{"compound": "amorphous In-Zn oxide (In:Zn = 1:3)", "system": "In atom (bonded to 6 O; to 4 O without the defect; 2.59 Å from the defect) at interstitial H (charge +1; as a hydroxyl; nearest metals Zn at 2.3 Å, Zn at 2.5 Å, In at 2.6 Å, In at 2.9 Å and Zn at 2.9 Å)", "method": "HSE06 on r2SCAN geometries", "remark": "such values missed their lab check, which had only other elements; a learned potential made the glass; includes a lasting rearrangement of the glass", "QCC C_Q for In-115 [MHz]": -250}
{"compound": "a-In-Zn-O (cation ratio In:Zn = 5:1)", "system": "In atom (bonded to 5 O; 3.72 Å from the defect) at an O vacancy (charge +2; the missing O was bonded to 3 In; nearest metals In at 1.9 Å, In at 2.1 Å, In at 3.0 Å, In at 3.6 Å and In at 3.7 Å)", "method": "HSE06 on r2SCAN geometries", "remark": "such values missed their lab check, which had only other elements; a learned potential made the glass; includes a lasting rearrangement of the glass", "QCC C_Q for In-115 [MHz]": 154}
{"compound": "amorphous mixed oxide of indium, gallium and zinc in the atomic proportions 3:1:2", "system": "In atom (bonded to 5 O; 3.41 Å from the defect) at an O vacancy with one H 2.8 Å away (charge -1; as H on metal; the missing O was bonded to 1 In, 1 Ga and 2 Zn; the metals nearest to the vacant site are Ga at 1.5 Å, In at 1.8 Å, Zn at 2.7 Å, Zn at 2.9 Å and Zn at 3.0 Å)", "method": "HSE06 on r2SCAN geometries", "remark": "such values missed their lab check, which had only other elements; a learned potential made the glass; it may ionize in a larger cell; metals trap two of the electrons, and in HSE06 such forms are almost never as stable as charge +1; the sign means little, as η is near 1", "QCC C_Q for In-115 [MHz]": -155}
{"compound": "amorphous mixed oxide of indium, gallium and zinc in the atomic proportions 4:1:1", "system": "In atom (neighbours O at 2.10, 2.12, 2.15 and 2.23 Å; H at 1.84 Å; nearest metal In at 3.17 Å; 1.84 Å from the defect) at an O vacancy holding two H (charge 0; as two H on metals; the missing O was bonded to 3 In and 1 Zn; nearest metals In at 2.2 Å, Zn at 2.2 Å, In at 2.3 Å, In at 2.5 Å and Ga at 3.2 Å)", "method": "LAK on r2SCAN geometries", "remark": "such values missed their lab check, which had only other elements; a learned potential made the glass", "QCC C_Q for In-115 [MHz]": 304, "EFG asymmetry parameter η": 0.73}
{"compound": "amorphous In-Zn oxide (In:Zn = 1:2)", "system": "In atom (with a share of the trapped electrons; neighbours O at 2.14, 2.20, 2.22, 2.30 and 2.53 Å; nearest metal In at 2.93 Å; 2.17 Å from the defect) at an O vacancy holding one H (charge -1; as H on metal; the missing O was bonded to 2 In and 2 Zn; nearest metals In at 1.9 Å, Zn at 2.1 Å, Zn at 2.1 Å, In at 2.2 Å and Zn at 3.5 Å)", "method": "r2SCAN", "remark": "such values missed their lab check, which had only other elements; a learned potential made the glass; it may ionize in a larger cell; metals trap two of the electrons, and in HSE06 such forms are almost never as stable as charge +1", "QCC C_Q for In-115 [MHz]": 259, "EFG asymmetry parameter η": 0.33}
{"compound": "amorphous mixed oxide of indium, gallium and zinc in the atomic proportions 10:1:1", "system": "In atom (bonded to 6 O; 3.78 Å from the defect) at an O vacancy holding one H (charge -1; as H on metal; the missing O was bonded to 4 In; nearest metals In at 2.0 Å, In at 2.4 Å, Zn at 2.6 Å, In at 2.8 Å and In at 2.8 Å)", "method": "r2SCAN", "remark": "such values missed their lab check, which had only other elements; a learned potential made the glass; it may ionize in a larger cell; metals trap two of the electrons, and in HSE06 such forms are almost never as stable as charge +1; includes a lasting rearrangement of the glass", "QCC C_Q for In-115 [MHz]": 243, "EFG asymmetry parameter η": 0.20}
{"compound": "amorphous mixed oxide of indium, gallium and zinc in the atomic proportions 5:1:6", "system": "In atom (bonded to 6 O at 2.11 to 2.30 Å), quenched sample no. 6, free of defects", "method": "HSE06 on r2SCAN geometries", "remark": "such values missed their lab check, which had only other elements; a learned potential made the glass", "QCC C_Q for In-115 [MHz]": -210}
{"compound": "a-In-Ga-O (cation ratio In:Ga = 3:1)", "system": "In atom (bonded to 5 O; 3.21 Å from the defect) at interstitial H (charge -1; as H on metal; nearest metals In at 1.8 Å, In at 1.9 Å, In at 2.9 Å, In at 3.2 Å and In at 3.3 Å)", "method": "r2SCAN", "remark": "such values missed their lab check, which had only other elements; a learned potential made the glass; usually not the lowest form at this charge", "QCC C_Q for In-115 [MHz]": 256, "EFG asymmetry parameter η": 0.69}
{"compound": "a-In-Ga-O (cation ratio In:Ga = 2:1)", "system": "In atom (bonded to 6 O; 3.00 Å from the defect) at interstitial H (charge +1; as a hydroxyl; nearest metals In at 2.3 Å, In at 2.5 Å, In at 2.8 Å, In at 2.8 Å and In at 2.8 Å)", "method": "LAK on r2SCAN geometries", "remark": "such values missed their lab check, which had only other elements; a learned potential made the glass", "QCC C_Q for In-115 [MHz]": 189}
{"compound": "a-In-Zn-O (cation ratio In:Zn = 2:1)", "system": "In atom (bonded to 5 O at 2.08 to 2.19 Å), quenched sample no. 5, free of defects", "method": "HSE06 on r2SCAN geometries", "remark": "such values missed their lab check, which had only other elements; a learned potential made the glass; the sign means little, as η is near 1", "QCC C_Q for In-115 [MHz]": -162}
{"compound": "amorphous mixed oxide of indium, gallium and zinc in the atomic proportions 5:1:3", "system": "In atom (bonded to 5 O at 2.04 to 2.36 Å), quenched sample no. 6, free of defects", "method": "HSE06 on r2SCAN geometries", "remark": "such values missed their lab check, which had only other elements; a learned potential made the glass", "QCC C_Q for In-115 [MHz]": -186}
{"compound": "amorphous In-Ga-Zn oxide (In:Ga:Zn = 2:1:3)", "system": "In atom (bonded to 4 O and 1 H; to 5 O without the defect; 1.84 Å from the defect) at an O vacancy holding one H (charge +1; as H on metal; the missing O was bonded to 2 In and 2 Zn; nearest metals Zn at 1.8 Å, In at 2.0 Å, In at 2.5 Å, Zn at 2.7 Å and In at 3.5 Å)", "method": "r2SCAN", "remark": "such values missed their lab check, which had only other elements; a learned potential made the glass", "QCC C_Q for In-115 [MHz]": 172, "EFG asymmetry parameter η": 0.59}
{"compound": "a-In-Ga-O (cation ratio In:Ga = 1:1)", "system": "In atom (bonded to 6 O; to 7 O without the defect; 2.05 Å from the defect) at an O vacancy (charge +2; the missing O was bonded to 3 In and 1 Ga; nearest metals In at 2.0 Å, In at 2.1 Å, Ga at 2.3 Å, In at 2.5 Å and Ga at 3.3 Å)", "method": "r2SCAN", "remark": "such values missed their lab check, which had only other elements; a learned potential made the glass", "QCC C_Q for In-115 [MHz]": 147, "EFG asymmetry parameter η": 0.34}
{"compound": "amorphous In-Zn oxide (In:Zn = 1:1)", "system": "In atom (bonded to 6 O; to 5 O without the defect; 2.04 Å from the defect) at an O vacancy with one H 4.2 Å away (charge +1; as H on metal; the missing O was bonded to 3 In and 1 Zn; the metals nearest to the vacant site are In at 2.0 Å, In at 2.3 Å, In at 2.5 Å, Zn at 2.6 Å and Zn at 2.6 Å)", "method": "r2SCAN", "remark": "such values missed their lab check, which had only other elements; a learned potential made the glass", "QCC C_Q for In-115 [MHz]": -154, "EFG asymmetry parameter η": 0.83}
{"compound": "amorphous mixed oxide of indium, gallium and zinc in the atomic proportions 2:1:2", "system": "In atom (bonded to 5 O and 1 H; to 6 O without the defect; 1.96 Å from the defect) at an O vacancy holding two H (charge 0; as two H on metals; the missing O was bonded to 3 In and 1 Zn; nearest metals In at 2.0 Å, Zn at 2.1 Å, In at 2.2 Å, In at 2.3 Å and Zn at 3.6 Å)", "method": "LAK on r2SCAN geometries", "remark": "such values missed their lab check, which had only other elements; a learned potential made the glass", "QCC C_Q for In-115 [MHz]": 200}
{"compound": "amorphous mixed oxide of indium, gallium and zinc in the atomic proportions 3:2:1", "system": "In atom (bonded to 6 O; 2.71 Å from the defect) at interstitial H (charge +1; as a hydroxyl; nearest metals Ga at 2.5 Å, In at 2.7 Å, Zn at 2.8 Å, Ga at 3.1 Å and In at 3.1 Å)", "method": "HSE06 on r2SCAN geometries", "remark": "such values missed their lab check, which had only other elements; a learned potential made the glass; includes a lasting rearrangement of the glass", "QCC C_Q for In-115 [MHz]": -211}
{"compound": "a-In2O3", "system": "In atom (bonded to 6 O at 2.14 to 2.45 Å), quenched sample no. 5, free of defects", "method": "r2SCAN", "remark": "such values missed their lab check, which had only other elements; a learned potential made the glass", "QCC C_Q for In-115 [MHz]": 255, "EFG asymmetry parameter η": 0.38}
{"compound": "low-density a-InGaZnO4 (ρ = 5.53 g/cm³)", "system": "In atom (bonded to 5 O; 3.69 Å from the defect) at two interstitial H from a split H2 (charge 0; as one H on metal and a hydroxyl; the metals nearest to either H are Zn at 1.7 Å, Zn at 1.7 Å, Zn at 2.3 Å, Ga at 2.4 Å and Ga at 2.6 Å)", "method": "HSE06 on r2SCAN geometries", "remark": "such values missed their lab check, which had only other elements; a learned potential made the glass", "QCC C_Q for In-115 [MHz]": 169}
{"compound": "amorphous mixed oxide of indium, gallium and zinc in the atomic proportions 3:1:1", "system": "In atom (bonded to 6 O; to 5 O without the defect; 3.71 Å from the defect) at an O vacancy holding one H (charge -1; as H on metal; the missing O was bonded to 2 In and 1 Ga; nearest metals In at 2.0 Å, Ga at 2.2 Å, In at 2.3 Å, In at 3.4 Å and Ga at 3.6 Å)", "method": "LAK on r2SCAN geometries", "remark": "such values missed their lab check, which had only other elements; a learned potential made the glass; metals trap two of the electrons, and in HSE06 such forms are almost never as stable as charge +1", "QCC C_Q for In-115 [MHz]": 290}
{"compound": "amorphous mixed oxide of indium, gallium and zinc in the atomic proportions 1:1:4", "system": "In atom (bonded to 6 O and 1 H; to 6 O without the defect; 1.97 Å from the defect) at interstitial H (charge -1; as H on metal; nearest metals Zn at 1.7 Å, In at 2.0 Å, Zn at 2.8 Å, In at 3.3 Å and Zn at 3.4 Å)", "method": "LAK on r2SCAN geometries", "remark": "such values missed their lab check, which had only other elements; a learned potential made the glass; usually not the lowest form at this charge", "QCC C_Q for In-115 [MHz]": 158}
{"compound": "a-In-Ga-O (cation ratio In:Ga = 1:2)", "system": "In atom (bonded to 6 O; to 5 O without the defect; 3.51 Å from the defect) at interstitial H (charge -1; as H on metal; nearest metals Ga at 1.7 Å, In at 2.1 Å, Ga at 2.5 Å, Ga at 3.1 Å and Ga at 3.4 Å)", "method": "HSE06 on r2SCAN geometries", "remark": "such values missed their lab check, which had only other elements; a learned potential made the glass; usually not the lowest form at this charge", "QCC C_Q for In-115 [MHz]": -156}
{"compound": "amorphous In-Ga-Zn oxide (In:Ga:Zn = 1:3:6)", "system": "In atom (bonded to 5 O; to 6 O without the defect; 2.48 Å from the defect) at an O vacancy (charge 0; the missing O was bonded to 3 In and 1 Zn; nearest metals In at 2.0 Å, Zn at 2.4 Å, In at 2.5 Å, In at 2.5 Å and In at 3.0 Å)", "method": "LAK on r2SCAN geometries", "remark": "such values missed their lab check, which had only other elements; a learned potential made the glass; it may ionize in a larger cell; the sign means little, as η is near 1", "QCC C_Q for In-115 [MHz]": -163}